Simulation summary

Compound & Space group & System & Theory & Remark & Result \\
\hline
Ti2Nb2Ge7Si & C2 & neutral point defect Ge_Nb (next to 9 Ge and 1 Si), 24 atoms/cell & r2SCAN & - & mean outward relaxation of the nearest neighbours around the defect 0.057 Å; maximum displacement of a host atom from its unrelaxed position 0.210 Å \\
CsH6AsC2Se2 & C2/c & neutral As vacancy, 48-atom cell & r2SCAN & - & mean outward relaxation of the nearest neighbours around the defect -0.265 Å; maximum displacement of a host atom from its unrelaxed position 1.544 Å \\
Sc2In2GaN5 & Immm & neutral point defect Ga_Sc, 30 atoms/cell & r2SCAN & - & mean outward relaxation of the nearest neighbours around the defect -0.054 Å; maximum displacement of a host atom from its unrelaxed position 0.124 Å \\
HfSnS2Te2 & Imma & neutral point defect S_Sn, 24 atoms/cell & PBEsol & - & mean outward relaxation of the nearest neighbours around the defect -0.099 Å; maximum displacement of a host atom from its unrelaxed position 0.398 Å \\
Ag4CuIn & Cm & neutral point defect Vac_In (13-fold site), 36 atoms/cell & r2SCAN & - & mean outward relaxation of the nearest neighbours around the defect -0.086 Å; maximum displacement of a host atom from its unrelaxed position 0.267 Å \\
WCrMn4 & F-43m & neutral Mn-on-W antisite, 24-atom cell & r2SCAN & doubtful & mean outward relaxation of the nearest neighbours around the defect -0.013 Å; maximum displacement of a host atom from its unrelaxed position 0.040 Å \\
ordered GaP0.5As0.5 & Pmc21 & neutral point defect Vac_Ga (site 3 of 4), 32 atoms/cell & r2SCAN & - & mean outward relaxation of the nearest neighbours around the defect -0.131 Å; maximum displacement of a host atom from its unrelaxed position 0.224 Å \\
Hf4NO & P-1 & neutral point defect Vac_N, 36 atoms/cell & r2SCAN & - & mean outward relaxation of the nearest neighbours around the defect 0.036 Å; maximum displacement of a host atom from its unrelaxed position 0.064 Å \\
Hf3Nb3TiC7 & Cm & neutral point defect Vac_C (site 5 of 7), 42 atoms/cell & r2SCAN & - & mean outward relaxation of the nearest neighbours around the defect 0.160 Å; maximum displacement of a host atom from its unrelaxed position 0.170 Å \\
MgSc2Ru4Al & P4/mmm & neutral point defect Sc_Mg, 32 atoms/cell & r2SCAN & - & mean outward relaxation of the nearest neighbours around the defect 0.001 Å; maximum displacement of a host atom from its unrelaxed position 0.034 Å \\
Ga8Te2Se3S3 & P1 & neutral point defect Vac_Ga (site 5 of 8), 32 atoms/cell & r2SCAN+D3(BJ) & - & mean outward relaxation of the nearest neighbours around the defect -0.237 Å; maximum displacement of a host atom from its unrelaxed position 1.200 Å \\
CaCuBi & Pnma & neutral point defect Vac_Bi, 24 atoms/cell & PBEsol & doubtful: the result may have an error that comes from the set-up or the analysis & mean outward relaxation of the nearest neighbours around the defect -0.042 Å \\